We ran DFT (LDA) on the (100) surface plane of Co1 Ni1 Si1 [Pnma] (slab thickness = 9.8 Å) and found that its density of states N(E) averaged over approximately EF ± 0.2 eV is 0.932 states/eV per atom. We ran MACE-MPA-0 (machine-learned potential) on Nb1 Se4 V1 [P2/m] (remark: doubtful: it includes the strain energy of another functional's geometry) and found that its heat of formation is -0.72 eV/atom. We ran DFT (PBE) on the (010) surface plane of ordered Hf₀.₅Zr₀.₅O₂ [P2₁/m] (slab thickness = 3.6 Å) and found that its E_vac − E_CBM is 2.43 eV. We ran HSEsol on a (11-20) film of Bi (about 9 Å thick, with Sn for the outermost Bi) and found that its theoretical bandgap energy is 0.00 eV.